crystal, system, theory, remark, result
amorphous oxide of In and Zn in the atomic ratio 1:1, "O atom (neighbours Zn at 1.90 Å (which has 4 O), Zn at 1.97 Å (4 O), Zn at 2.01 Å (4 O), In at 2.07 Å (5 O); 2.3 Å from the defect) at an O vacancy (charge +2; the missing O was bonded to 2 In and 2 Zn; nearest metals In at 2.2 Å, Zn at 2.3 Å, Zn at 2.5 Å, In at 2.7 Å and Zn at 2.9 Å)", DFT-r2SCAN, "such values missed their lab check; a learned potential made the glass; includes a lasting rearrangement of the glass; the sign means little, as η is near 1", ¹⁷O C_Q 1.43 MHz; quadrupolar asymmetry 0.94
amorphous In-Ga-Zn oxide (In:Ga:Zn = 2:1:2), "O atom (bonded to 1 In, 1 Ga and 1 Zn; to 2 In and 2 Zn without the defect; 2.87 Å from the defect) at interstitial H (charge -1; as a hydroxyl; nearest metals Zn at 2.6 Å, Zn at 2.7 Å, In at 2.7 Å, Ga at 3.0 Å and Zn at 3.2 Å)", DFT-r2SCAN, "such values missed their lab check; a learned potential made the glass; it may ionize in a larger cell; metals trap two of the electrons, and in HSE06 such forms are almost never as stable as charge +1; includes a lasting rearrangement of the glass", ¹⁷O C_Q 4.50 MHz; quadrupolar asymmetry 0.46
amorphous oxide of Ga and Zn in the atomic ratio 1:1, "O atom (bonded to 2 Ga and 1 Zn; 3.70 Å from the defect) at an O vacancy holding two H (charge 0; as two H on metals; the missing O was bonded to 2 Ga and 1 Zn; nearest metals Ga at 1.7 Å, Ga at 2.0 Å, Zn at 2.4 Å, Zn at 3.0 Å and Zn at 3.3 Å)", HSE06 on r2SCAN geometries, such values missed their lab check; a learned potential made the glass, ¹⁷O C_Q 4.97 MHz
amorphous oxide of In and Zn in the atomic ratio 5:1, "O atom (bonded to 3 In; 3.91 Å from the defect) (the higher in coupling of 2 such) at interstitial H (charge -1; as a hydroxyl; nearest metals In at 2.5 Å, In at 2.6 Å, In at 2.6 Å, In at 2.8 Å and In at 2.9 Å)", DFT-r2SCAN, "such values missed their lab check; a learned potential made the glass; it may ionize in a larger cell; metals trap two of the electrons, and in HSE06 such forms are almost never as stable as charge +1", ¹⁷O C_Q 5.47 MHz; quadrupolar asymmetry 0.35
amorphous In-Ga-Zn oxide (In:Ga:Zn = 3:1:1), "O atom (bonded to 1 In, 2 Ga and 1 Zn at 1.90 to 2.31 Å), defect-free, quenched sample 6", LAK on r2SCAN geometries, such values missed their lab check; a learned potential made the glass, ¹⁷O C_Q 3.20 MHz
amorphous oxide of Ga and Zn in the atomic ratio 2:1, "O atom (bonded to 2 Ga and 1 Zn; 2.89 Å from the defect) at an O vacancy (charge 0; the missing O was bonded to 2 Ga and 1 Zn; nearest metals Ga at 1.5 Å, Ga at 1.6 Å, Zn at 2.4 Å, Zn at 3.1 Å and Ga at 3.2 Å)", HSE06 on r2SCAN geometries, such values missed their lab check; a learned potential made the glass, ¹⁷O C_Q 4.96 MHz
amorphous oxide of Ga and Zn in the atomic ratio 1:2, "O atom (bonded to 3 Zn; 3.69 Å from the defect) at interstitial H (charge -1; as a hydroxyl; nearest metals Zn at 2.5 Å, Ga at 2.5 Å, Zn at 2.6 Å, Zn at 2.7 Å and Zn at 3.0 Å)", DFT-r2SCAN, "such values missed their lab check; a learned potential made the glass; metals trap two of the electrons, and in HSE06 such forms are almost never as stable as charge +1; includes a lasting rearrangement of the glass", ¹⁷O C_Q 5.06 MHz; quadrupolar asymmetry 0.18
amorphous In-Ga oxide (In:Ga = 2:1), "O atom (bonded to 2 In and 2 Ga; 2.63 Å from the defect) at an O vacancy holding one H (charge -1; as H on metal; the missing O was bonded to 2 In and 1 Ga; nearest metals Ga at 1.8 Å, In at 2.0 Å, In at 2.4 Å, In at 3.4 Å and In at 3.5 Å)", LAK on r2SCAN geometries, "such values missed their lab check; a learned potential made the glass; it may ionize in a larger cell; metals trap two of the electrons, and in HSE06 such forms are almost never as stable as charge +1; includes a lasting rearrangement of the glass", ¹⁷O C_Q 1.83 MHz
low-density amorphous structure of InGaZnO₄ at 5.24 grams per cubic centimetre, "O atom (bonded to 1 In, 2 Ga and 1 Zn; to 1 In, 1 Ga and 2 Zn without the defect; 2.65 Å from the defect) at an O vacancy holding one H (charge -1; as H on metal; the missing O was bonded to 2 In and 1 Zn; nearest metals In at 1.5 Å, In at 1.8 Å, Zn at 2.1 Å, Ga at 3.3 Å and Zn at 3.5 Å)", DFT-r2SCAN, "such values missed their lab check; a learned potential made the glass; it may ionize in a larger cell; metals trap two of the electrons, and in HSE06 such forms are almost never as stable as charge +1", ¹⁷O C_Q -2.71 MHz; quadrupolar asymmetry 0.43
a-In–Ga–Zn–O with cation ratio In:Ga:Zn = 1:1:4, "O atom (bonded to 1 In, 1 Ga and 2 Zn at 1.84 to 2.19 Å), defect-free quenched configuration #5", r2SCAN with semicore states, such values missed their lab check; a learned potential made the glass, ¹⁷O C_Q 1.53 MHz
amorphous oxide of In and Ga in the atomic ratio 1:5, "O atom (neighbours Ga at 1.77 Å (which has 4 O), Ga at 1.82 Å (3 O); 2.96 Å from the defect) at an O vacancy (charge 0; the missing O was bonded to 3 Ga; nearest metals Ga at 1.5 Å, Ga at 1.5 Å, Ga at 3.4 Å, Ga at 3.7 Å and Ga at 3.7 Å)", HSE06 on r2SCAN geometries, such values missed their lab check; a learned potential made the glass; includes a lasting rearrangement of the glass, ¹⁷O C_Q -6.06 MHz; quadrupolar asymmetry 0.23
amorphous In-Ga-Zn oxide (In:Ga:Zn = 3:1:2), "O atom (bonded to 1 In, 1 Ga and 2 Zn; 3.76 Å from the defect) at interstitial H (charge +1; as a hydroxyl; nearest metals Zn at 2.4 Å, In at 2.5 Å, Zn at 2.7 Å, In at 2.8 Å and Ga at 2.8 Å)", LAK on r2SCAN geometries, such values missed their lab check; a learned potential made the glass, ¹⁷O C_Q -1.54 MHz
a-In–Ga–Zn–O with cation ratio In:Ga:Zn = 3:2:1, "O atom (bonded to 2 In and 2 Ga at 1.86 to 2.18 Å), defect-free quenched configuration #5", r2SCAN with semicore states, such values missed their lab check; a learned potential made the glass, ¹⁷O C_Q -1.96 MHz
a-In–Ga–Zn–O with cation ratio In:Ga:Zn = 4:1:1, "O atom (bonded to 1 In, 1 Ga and 2 Zn; 3.61 Å from the defect) at interstitial H (charge +1; as a hydroxyl; nearest metals Zn at 2.4 Å, Zn at 2.5 Å, In at 2.6 Å, Ga at 2.6 Å and Ga at 2.8 Å)", LAK on r2SCAN geometries, such values missed their lab check; a learned potential made the glass, ¹⁷O C_Q -2.75 MHz
amorphous oxide of In and Zn in the atomic ratio 1:5, "O atom (bonded to 4 Zn at 1.90 to 2.10 Å), defect-free quenched configuration #6", LAK on r2SCAN geometries, such values missed their lab check; a learned potential made the glass, ¹⁷O C_Q -1.77 MHz
amorphous oxide of In and Zn in the atomic ratio 1:2, "O atom (bonded to 2 In and 2 Zn; 3.48 Å from the defect) at interstitial H (charge +1; as a hydroxyl; nearest metals Zn at 2.3 Å, Zn at 2.4 Å, Zn at 2.5 Å, In at 2.6 Å and Zn at 2.7 Å)", HSE06 on r2SCAN geometries, "such values missed their lab check; a learned potential made the glass; includes a lasting rearrangement of the glass; the sign means little, as η is near 1", ¹⁷O C_Q 1.48 MHz
amorphous oxide of In and Zn in the atomic ratio 2:1, "O atom (bonded to 3 In and 1 Zn; 3.41 Å from the defect) at an O vacancy holding two H (charge +2; as one H on metal and a hydroxyl; the missing O was bonded to 4 In; nearest metals In at 1.9 Å, In at 2.0 Å, In at 2.4 Å, In at 2.6 Å and In at 3.3 Å)", DFT-r2SCAN, such values missed their lab check; a learned potential made the glass; includes a lasting rearrangement of the glass, ¹⁷O C_Q 1.28 MHz; quadrupolar asymmetry 0.29
amorphous In-Ga-Zn oxide (In:Ga:Zn = 2:3:1), "O atom (bonded to 1 In, 1 Ga and 1 Zn at 1.90 to 2.09 Å), defect-free, quenched sample 6", LAK on r2SCAN geometries, such values missed their lab check; a learned potential made the glass, ¹⁷O C_Q 3.50 MHz
amorphous oxide of Ga and Zn in the atomic ratio 5:1, "O atom (bonded to 3 Ga; 2.77 Å from the defect) at an O vacancy (charge +2; the missing O was bonded to 3 Ga; nearest metals Ga at 2.2 Å, Ga at 2.4 Å, Ga at 2.5 Å, Ga at 2.5 Å and Ga at 2.8 Å)", DFT-r2SCAN, such values missed their lab check; a learned potential made the glass; includes a lasting rearrangement of the glass, ¹⁷O C_Q 5.61 MHz; quadrupolar asymmetry 0.14
amorphous In-Zn oxide (In:Zn = 1:3), "O atom (bonded to 2 In and 1 Zn; 2.57 Å from the defect) at interstitial H (charge +1; as a hydroxyl; nearest metals Zn at 2.4 Å, In at 2.5 Å, Zn at 2.5 Å, In at 2.6 Å and Zn at 3.0 Å)", HSE06 on r2SCAN geometries, such values missed their lab check; a learned potential made the glass, ¹⁷O C_Q 4.94 MHz
glassy In₂O₃, "O atom (bonded to 4 In; 2.63 Å from the defect) at an O vacancy holding one H (charge +1; as H on metal; the missing O was bonded to 4 In; nearest metals In at 2.3 Å, In at 2.4 Å, In at 2.5 Å, In at 2.6 Å and In at 3.5 Å)", LAK on r2SCAN geometries, such values missed their lab check; a learned potential made the glass, ¹⁷O C_Q -1.66 MHz
amorphous oxide of In and Ga in the atomic ratio 3:1, "O atom (bonded to 4 In at 2.14 to 2.32 Å), defect-free quenched configuration #8", r2SCAN with semicore states, such values missed their lab check; a learned potential made the glass, ¹⁷O C_Q -1.32 MHz
amorphous oxide of In and Ga in the atomic ratio 1:1, "O atom (bonded to 1 In and 2 Ga at 1.83 to 2.02 Å), defect-free quenched configuration #7", r2SCAN with semicore states, such values missed their lab check; a learned potential made the glass, ¹⁷O C_Q 5.19 MHz
a-In–Ga–Zn–O with cation ratio In:Ga:Zn = 1:4:1, "O atom (bonded to 2 Ga and 1 Zn; 3.65 Å from the defect) at interstitial H (charge -1; as a hydroxyl; nearest metals Zn at 2.7 Å, In at 2.7 Å, In at 3.1 Å, Zn at 3.2 Å and Ga at 3.3 Å)", HSE06 on r2SCAN geometries, "such values missed their lab check; a learned potential made the glass; metals trap two of the electrons, and in HSE06 such forms are almost never as stable as charge +1", ¹⁷O C_Q 4.84 MHz